DFT results

WGeSn (space group C2/m); r2SCAN; average distance from the Sn site to its 10 nearest neighbors: 2.913 Å